Calculated properties

formula	symmetry	case	functional	density of states within about 0.4 eV of the Fermi energy [states/eV per atom]
YSi<sub>2</sub> (yttrium disilicide)	P6/mmm	Ge<sub>Si</sub> defect, 1 in 16	DFT-PBEsol	0.511